r2SCAN+rVV10 gives a free-standing (101) slab of tetragonal (P42/nmc) HfO2 with 6 cation layers (indexed on a 3.6 × 3.6 × 5.2 Å cell, bare, doped with 1 Ta for Hf and 1 N for O per 45 Å² cell, dopants in the middle layers) (remark: not checked against measurements; the doped film is only metastable) a minimum separation d_min between tantalum and nitrogen atoms of 1.89 angstrom and an average change in the vectors between bonded atoms far from any dopant of 0.04 angstrom.